{"compound": "alpha-VIr", "space_group": "Cmmm", "method": "r²SCAN", "sizes of spin moments (with spin-orbit coupling, V) [μB]": 0.22}
{"compound": "monoclinic Tl2Ag2MnO6", "space_group": "C2/m", "method": "r²SCAN", "sizes of spin moments (with spin-orbit coupling, Mn) [μB]": 2.54}
{"compound": "orthorhombic Co3IrPt4", "space_group": "Pmma", "method": "r²SCAN", "sizes of spin moments (with spin-orbit coupling, Co) [μB]": 2.22, "sizes of spin moments (with spin-orbit coupling, Ir) [μB]": 0.50, "sizes of spin moments (with spin-orbit coupling, Pt) [μB]": 0.32, "net spin moment (with spin-orbit coupling) [μB per formula unit]": 8.02}
{"compound": "monoclinic Ba3NpO6", "space_group": "C2/m", "method": "r²SCAN", "sizes of spin moments (with spin-orbit coupling, Np) [μB]": 0.96}
{"compound": "rhombohedral Li4Sc3USe8", "space_group": "R-3m", "method": "r²SCAN", "sizes of spin moments (with spin-orbit coupling, U) [μB]": 2.27, "net spin moment (with spin-orbit coupling) [μB per formula unit]": 2.87}
{"compound": "tetragonal Ba2NpS6", "space_group": "P42/nmc", "method": "r²SCAN+rVV10", "sizes of spin moments (with spin-orbit coupling, Np) [μB]": 2.76, "net spin moment (with spin-orbit coupling) [μB per formula unit]": 2.86}
{"compound": "Ba3EuI8", "space_group": "I4/mmm", "method": "r²SCAN+rVV10", "sizes of spin moments (with spin-orbit coupling, Eu) [μB]": 6.95, "net spin moment (with spin-orbit coupling) [μB per formula unit]": 6.98}
{"compound": "monoclinic TlCuMnCl6", "space_group": "C2", "method": "r²SCAN+U+rVV10", "sizes of spin moments (with spin-orbit coupling, Cu) [μB]": 0.59, "sizes of spin moments (with spin-orbit coupling, Mn) [μB]": 3.80, "net spin moment (with spin-orbit coupling) [μB per formula unit]": 5.00}
{"compound": "cubic Bi2Co2O7", "space_group": "Fd-3m", "method": "r²SCAN+U", "sizes of spin moments (with spin-orbit coupling, Co) [μB]": 0.18, "sizes of spin moments (with spin-orbit coupling, O) [μB]": 0.20, "net spin moment (with spin-orbit coupling) [μB per formula unit]": 1.98}
{"compound": "ScMnPt2", "space_group": "P4/mmm", "method": "r²SCAN", "sizes of spin moments (with spin-orbit coupling, Mn) [μB]": 4.00}
{"compound": "Fr2ZnF6", "space_group": "Fm-3m", "method": "r²SCAN", "sizes of spin moments (with spin-orbit coupling, Zn) [μB]": 0.44, "sizes of spin moments (with spin-orbit coupling, F) [μB]": 0.25}
{"compound": "Ag2HgCl6", "space_group": "P21/c", "method": "r²SCAN+rVV10", "sizes of spin moments (with spin-orbit coupling, Ag) [μB]": 0.19}